Calculated properties

Calculations on AuCu5 (Pmmn) (+1.5% uniaxial strain along [001]) with DFT (r2SCAN) yield a density of states within about 0.4 eV of the Fermi level of 0.284 states/eV per atom, an energy relative to the unstrained cell of 0.939 meV/atom and a uniaxial stress, positive in tension of 1.840 GPa.
With DFT (PBEsol), we obtain for Ba2FeNbO6 (P4/mmm) (P4/mmm order with 67% unlike pairs) a density of states within about 0.4 eV of the Fermi level of 0.221 states/eV per atom, a spin polarisation near the Fermi level of -44.92 %, a largest spin moment on one atom of 3.561 μB and an energy relative to the Fm-3m order of 6.894 meV/atom.
With r2SCAN+D3(BJ), we obtain for Fe8S4TeSe3 (I4mm) a density of states within about 0.4 eV of the Fermi level of 0.645 states/eV per atom.
Calculations on monoclinic Al1 Si1 Ta1 (P2_1/m, No. 11) (biaxial ε_∥ = -0.75%, (010) plane) with BEEF-vdW yield a density of states within about 0.4 eV of the Fermi level of 0.365 states/eV per atom.
With hybrid DFT (HSE06), we obtain for monoclinic Hf1 N6 Sc5 (C2/m, No. 12) a density of states within about 0.4 eV of the Fermi level of 0.103 states/eV per atom.
Calculations on rhombohedral C5 Ge2 Si7 (R3m, No. 160) (under 4 GPa) with DFT (r2SCAN) yield a density of states within about 0.4 eV of the Fermi level of 0.160 states/eV per atom.
Calculations on cubic Cu4 Ni1 Pt3 Sc4 Sn4 (P-43m, No. 215) (biaxial ε_∥ = +2%, (001) plane) with DFT (PBEsol) yield a density of states within about 0.4 eV of the Fermi level of 0.356 states/eV per atom and a mean in-plane stress, positive in tension of 0.728 GPa.
Calculations on monoclinic Au2 Co1 Cu1 Ge2 (C2/m, No. 12) (lattice fixed to that of CoAu2CuSn2) with SOGGA yield a density of states within about 0.4 eV of the Fermi level of 0.715 states/eV per atom and a largest spin moment on one atom of 1.127 μB.
Calculations on tetragonal Co2 Mn1 Ni9 (P4/mmm, No. 123) with HSE03 yield a density of states within about 0.4 eV of the Fermi level of 0.338 states/eV per atom, a spin polarisation near the Fermi level of -40.38 % and a largest spin moment on one atom of 3.934 μB.
With DFT (PBEsol), we obtain for CuZnS2O8 (C2/m) (+0.75% biaxial strain in the (001) plane) a density of states within about 0.4 eV of the Fermi level of 0.190 states/eV per atom, a spin polarisation near the Fermi level of -69.85 %, a largest spin moment on one atom of 0.640 μB, an energy relative to the unstrained cell of 0.626 meV/atom and a mean in-plane stress, positive in tension of 1.203 GPa.
With hybrid DFT (HSE06), we obtain for Sr2Ni4Mg3Zn3 (Cmmm) a density of states within about 0.4 eV of the Fermi level of 0.372 states/eV per atom.
With DFT (PBEsol), we obtain for trigonal ordered TiW0.5Mo0.5Co4 (P3m1, No. 156) (under 6 GPa) a density of states within about 0.4 eV of the Fermi level of 1.408 states/eV per atom, a spin polarisation near the Fermi level of -10.03 % and a largest spin moment on one atom of 0.675 μB.
Calculations on trigonal F9 Ni1 Ti2 (P-3m1, No. 164) with hybrid DFT (HSE06) yield a density of states within about 0.4 eV of the Fermi level of 0.135 states/eV per atom, a spin polarisation near the Fermi level of 100 % and a largest spin moment on one atom of 1.819 μB.
Calculations on tetragonal Fe7 Pd9 (I4/mmm, No. 139) (biaxial ε_∥ = -0.5%, (110) plane) with DFT (r2SCAN) (remark: not the ground state) yield a density of states within about 0.4 eV of the Fermi level of 0.943 states/eV per atom, a spin polarisation near the Fermi level of -17.81 %, a largest spin moment on one atom of 3.426 μB, an energy relative to the unstrained cell of 0.560 meV/atom and a mean in-plane stress, positive in tension of -1.243 GPa.
With MGGAC, we obtain for monoclinic Co3 Mn2 Ni3 Pt4 (P2/m, No. 10) (biaxial ε_∥ = +4.5%, (001) plane) a density of states within about 0.4 eV of the Fermi level of 0.623 states/eV per atom, a spin polarisation near the Fermi level of -55.00 % and a largest spin moment on one atom of 3.776 μB.
With DFT-LDA, we obtain for hexagonal As1 Ca1 (P-62m, No. 189) (+1% [0001] uniaxial strain) a density of states within about 0.4 eV of the Fermi level of 0.153 states/eV per atom.
Calculations on triclinic C1 Ge1 Si4 Sn2 (P1, No. 1) (Cm chemical order, 100% hetero-pairs) with optB88-vdW yield a density of states within about 0.4 eV of the Fermi level of 0.185 states/eV per atom.
Calculations on Y7Ni2TeSe (Imm2) (+1% uniaxial strain along [001], other dimensions held) with DFT (PBEsol) (remark: doubtful: the average over energy may be far from the value at the Fermi level itself, and can even change the other way) yield a density of states within about 0.4 eV of the Fermi level of 0.919 states/eV per atom.
With vdW-DF2, we obtain for tetragonal Co1 Ni6 Si7 (P4/mmm, No. 123) a density of states within about 0.4 eV of the Fermi level of 0.370 states/eV per atom.
With DFT (r2SCAN), we obtain for rhombohedral Al7 Ta6 (R-3m, No. 166) ([11-20] axis strained by -3%, remaining dimensions unchanged) a density of states within about 0.4 eV of the Fermi level of 0.548 states/eV per atom, an energy relative to the unstrained cell of 15.74 meV/atom and a uniaxial stress, positive in tension of -10.89 GPa.
Calculations on rhombohedral Mn1 Ni2 Zn1 (R-3m, No. 166) (lattice fixed to that of MnIr2Zn) with DFT (r2SCAN) yield a density of states within about 0.4 eV of the Fermi level of 0.577 states/eV per atom, a spin polarisation near the Fermi level of -3.03 % and a largest spin moment on one atom of 4.016 μB.
With DFT (PBEsol), we obtain for tetragonal Al7 Co2 Ni3 Pt2 (P4/mmm, No. 123) (lattice fixed to that of Ir2Pt2Ni3Al7) a density of states within about 0.4 eV of the Fermi level of 0.479 states/eV per atom.
With DFT (r2SCAN), we obtain for orthorhombic Co3 Fe3 Ni5 Pd1 (Pmm2, No. 25) (under 16 GPa) a density of states within about 0.4 eV of the Fermi level of 0.565 states/eV per atom, a spin polarisation near the Fermi level of -54.62 % and a largest spin moment on one atom of 3.027 μB.
Calculations on hexagonal Co1 Cu15 (P-6m2, No. 187) with DFT (r2SCAN) yield a density of states within about 0.4 eV of the Fermi level of 0.425 states/eV per atom, a spin polarisation near the Fermi level of -24.03 % and a largest spin moment on one atom of 1.922 μB.